Calculated properties

Task: estimate the r2SCAN+rVV10 result for Cs2Te3 (Cmc21).
Answer: density 4.81 g/cm3 and cohesive energy 2.72 eV/atom

Task: estimate the r2SCAN+rVV10 result for MgGa2SnAs4 (I-42m, No. 121).
Answer: density 4.87 g/cm3, signed distance to the hull of all other phases (positive above) 24 meV atom⁻¹ and cohesive energy 3.35 eV/atom

Q: What does r²SCAN give for LiNi3Zn2 (P-3m1, No. 164)?
A: The density is 7.73 g/cm3, the signed distance to the hull of all other phases (positive above) is 14 meV atom⁻¹, the cohesive energy is 3.24 eV/atom and the density of states at the Fermi level is 0.19 per eV per atom.

Task: estimate the r2SCAN+rVV10 result for CdI2-type GeS2.
Answer: density 3.82 g/cm3 and cohesive energy 3.69 eV/atom
In experiments on GeS2 (orthorhombic, Fdd2), the density is 2.94 g/cm³ (single crystal). In experiments on GeS2 (phase not stated), the cohesive energy is 3.63 eV per atom (heats of formation).

Task: estimate the r²SCAN result for SmNiB4 (Cmmm, No. 65).
Answer: density 6.97 g/cm3, signed distance to the hull of all other phases (positive above) 116 meV atom⁻¹ and density of states at the Fermi level 0.32 per eV per atom

Q: What does GGA-PBEsol give for Hf2Ru4CdTe (I4_1/amd, No. 141)?
A: The density is 12.91 g/cm3, the signed distance to the hull of all other phases (positive above) is 133 meV atom⁻¹ and the density of states at the Fermi level is 0.10 per eV per atom.

Task: estimate the r²SCAN result for RaLa2ZnTe5 (I4/mcm, No. 140).
Answer: density 6.52 g/cm3, signed distance to the hull of all other phases (positive above) 29 meV atom⁻¹ and cohesive energy 4.05 eV/atom

Q: What does r2SCAN+rVV10 give for Y3AlTe4Se2 (Cmc2_1, No. 36)?
A: The density is 5.32 g/cm3, the signed distance to the hull of all other phases (positive above) is 33 meV atom⁻¹ and the cohesive energy is 4.74 eV/atom.

Task: estimate the r2SCAN+U result for Cs3MnO4 (I-42m).
Answer: density 4.50 g/cm3

Task: estimate the r²SCAN result for brenkite (Ca2(CO3)F2).
Answer: density 3.17 g/cm3, signed distance to the hull of all other phases (positive above) 10 meV atom⁻¹ and cohesive energy 5.86 eV/atom
Experimentally, it has a density of 3.126 g/cm³ (brenkite, X-ray cell).

Q: What does r2SCAN+U give for zircon-type CaCrO4?
A: The density is 3.17 g/cm3 and the signed distance to the hull of all other phases (positive above) is -159 meV atom⁻¹.
When it is measured, the density is 3.142 g/cm³ (chromatite, from unit cell).

Q: What does r²SCAN give for CrNiSb2 (P-3m1, No. 164)?
A: The density is 7.65 g/cm3, the signed distance to the hull of all other phases (positive above) is 44 meV atom⁻¹, the cohesive energy is 3.46 eV/atom and the density of states at the Fermi level is 0.45 per eV per atom.